Calculated properties

isolated K⁰–Ga⁰ atom pair, lowest-energy state found, separate α and β spatial orbitals / scalar-relativistic LDA (remark: unlike r2SCAN's) / excess of α over β electrons at an interatomic distance of 0.3 Å: 0.00
Ti₂AlN [P6₃/mmc], W interstitial migration / r2SCAN (remark: not checked against measurements; a lower, disordered structure isn't counted) / migration barrier within the (001) plane: 0.37 eV / upper bound on the migration barrier for three-dimensional diffusion: 8.73 eV / formation energy of the highest transition state for W migration, referenced to bulk W: 4.14 eV
bare Ru(0001), reaction HfCp(NMe2)3 → C11H22HfN3* + H* (by C-H scission; HfCp(NMe2)3 = (cyclopentadienyl)tris(dimethylamido)hafnium) at a full inhibitor layer of 1,2,4-triazole (bound by triazole → C2H3N3*; 3.8 per nm²), 1.57 nm² cell / r²SCAN+rVV10 / transition-state C–H distance (reacting atoms): 1.83 Å / transition-state H–Ru distance (reacting atoms): 1.72 Å / transition-state C–Ru distance (reacting atoms): 2.62 Å
bare Cu(111), reaction Mo(cht)(CO)3 → C10H7MoO3* + H* (by C-H scission; Mo(cht)(CO)3 = tricarbonyl(cycloheptatriene)molybdenum), 0.88 nm² cell / rev-vdW-DF2//r²SCAN+rVV10 (remark: not checked against measurements) / ΔEr for forming the adsorbed products from the non-interacting reactants: -0.63 eV
Ru atom inserted into amorphous Al₃O₃N, q = +1, cell-to-cell mean / r2SCAN (remark: not checked against measurements; a learned potential made the glass; an electronic state is unsure) / diffusion barrier for 10 Å of travel starting at the global-minimum site: 2.70 eV
gas-phase dissociative electron attachment e⁻ + Si(vinyl)Cl → SiCl⁻ + C2H3 / ωB97M-V//ωB97X-D3(BJ) (remark: not checked against measurements) / thermochemical threshold Eth(0 K): 2.55 eV
a free-standing (010) film of 3 cation layers cut from polar orthorhombic (Pca21) ZrO2, polar axis c, bare / r²SCAN+rVV10 (remark: not checked against measurements; it may have no barrier to the lower form; only metastable) / mean metal–ligand bond distance ⟨d⟩ in metal layer 1 numbered from the termination with the higher vacuum level: 2.020 Å / mean metal–ligand bond distance ⟨d⟩ in metal layer 2 numbered from the termination with the higher vacuum level: 2.139 Å / mean metal–ligand bond distance ⟨d⟩ in metal layer 3 numbered from the termination with the higher vacuum level: 2.082 Å
clean Si(111)-2×2 with adatoms, band of the Si-H stretch of SiH bonded to four Si (one mode per cell) at the reacting site after the step PH3(g) → PH2* + H* (at an adatom and the nearest rest atom (bare Si and bare Si)), 1.5 nm² cell / PBEsol (remark: the product may have lower forms) / ω_harm: 2061 cm-1
the gas-phase reaction Cu(nacnac)(SMe2) → Cu(nacnac) + Me2S, nacnac: N,N'-dimethyl-2,4-pentanediiminato / CCSD(T)//PBE0-D3(BJ) / bond dissociation enthalpy at 298 K: 89.5 kJ/mol
CHCHC adsorbed on the Rh(111) surface precovered with 2.0 × 10^14 CN/cm², lateral cell area: 1.01 nm² / optB88-vdW//rev-vdW-DF2 (remark: the same calculation in rev-vdW-DF2 missed its lab check on clean surfaces) / formation energy w.r.t. CH₄(g) + H₂(g): 3.21 eV / change in adsorption energy relative to the clean surface (positive = weaker binding): -0.02 eV
Ir [Fm3̄m], random distribution of P on the Ir sublattice, c = 12.0/100 per lattice site / PBEsol (remark: many defects may have changed form on relaxing; not fully relaxed) / calculated density: 20.3 g/cm^3 / (V − V_perfect)/V_perfect at equal number of lattice sites (uncertainty ≥ 0.5 pp): 0.4 %
β-Si₃N₄ (0001) slab with 6.0 surface NH₂ and 6.0 surface NH per square nanometer, etch step (*N)2SiF2 + H2O(g) → (*N)SiF2(OH) + *NH (H2O breaking the Si-N back bond; once the site has reacted with 1 HF; the site also has a dative bond to *NH2), A = 1.50 nm² per surface cell / RPBE//r²SCAN+rVV10 (remark: r2SCAN+rVV10 missed its lab check on barriers; a higher saddle may lie on the way) / activation energy from the adsorbed state: 1.35 eV / TS energy relative to separated reactants: 1.20 eV / reverse activation barrier, Ea,rev: 1.31 eV
reaction CHCCHCHCCH* + O* → CHCCHCHCC* + OH* on the Mo(111) surface / rev-vdW-DF2 / TS C···H distance (bond cleavage): 1.41 Å / dTS(H-O), forming bond: 1.29 Å / transition-state imaginary-mode wavenumber with immobile slab atoms, sign dropped: 1526 cm-1 / net charge on the adsorbate at the saddle point (Bader partitioning): -3.60 e / zero-point energy correction to the forward activation energy: -0.09 eV
a-In-Zn-O (cation ratio In:Zn = 1:3), O atom (bonded to 1 In and 3 Zn; 3.59 Å from the defect) at an O vacancy (charge 0; the missing O was bonded to 1 In and 3 Zn; nearest metals In at 1.7 Å, Zn at 1.8 Å, Zn at 1.9 Å, Zn at 2.3 Å and Zn at 3.4 Å) / r2SCAN (remark: not checked against measurements; a learned potential made the glass; with the core hole its sign may differ) / O 1s binding energy shift without final-state effects, relative to the O average in the defect-free film: -0.23 eV / initial-state ΔBE(O 1s) vs. the same atom without the defect: -0.03 eV
hcp Co [P63/mmc], Mo on Co's site / RPBE (remark: this method missed its lab check) / minimum principal component of the elastic dipole tensor (positive = expansive): 3.4 eV / intermediate eigenvalue of the elastic dipole tensor (positive for lattice expansion): 4.9 eV / maximum eigenvalue of the elastic dipole tensor Pij (positive = expansive): 4.9 eV
gaseous Nb(C5Me5)(C7H7) (C7H7 has SMILES C1=CC=C[CH-]C=C1), from the crystal with space group Pnma, 4 formula units per primitive cell, hypothetical packing copied from the Ta analogue, an ordered model of a disordered crystal / r²SCAN on an unrelaxed geometry taken from a crystal / energy of the S = 3/2 state relative to the S = 1/2 state: 266 kJ/mol